DFT results

O6 Pb1 Ti1 W1 in P-31c | r²SCAN | electric field gradient V_zz at W: -0.79 ×10²¹ V/m² | η of the EFG at W: 0.00 | electric field gradient V_zz at O: 1.89 ×10²¹ V/m² | η of the EFG at O: 0.36 | magnitude of e²qQ/h at the O site: 1.17 MHz | maximum oxygen nuclear quadrupole resonance (NQR) frequency: 0.343 MHz
dicalcium lead tetraoxide in Pbam | r²SCAN | electric field gradient V_zz at Ca: -2.49 ×10²¹ V/m² | η of the EFG at Ca: 0.68 | magnitude of e²qQ/h at the Ca site: 2.46 MHz | maximum calcium nuclear quadrupole resonance (NQR) frequency: 0.501 MHz | electric field gradient V_zz at Pb: -24.7 ×10²¹ V/m² | η of the EFG at Pb: 0.77
As1 Ga2 Ni9 in P4/mmm | r²SCAN | electric field gradient V_zz at Ga: -0.11 ×10²¹ V/m² | η of the EFG at Ga: 0.00 | magnitude of e²qQ/h at the Ga site: 0.470 MHz | maximum gallium nuclear quadrupole resonance (NQR) frequency: 0.235 MHz | electric field gradient V_zz at As: 2.20 ×10²¹ V/m² | η of the EFG at As: 0.00
CsMo(SO4)2 in P-3 | r2SCAN+U | electric field gradient V_zz at Cs: 5.86 ×10²¹ V/m² | η of the EFG at Cs: 0.00 | magnitude of e²qQ/h at the Cs site: 0.486 MHz | maximum cesium nuclear quadrupole resonance (NQR) frequency: 0.104 MHz | electric field gradient V_zz at Mo: -1.81 ×10²¹ V/m² | η of the EFG at Mo: 0.00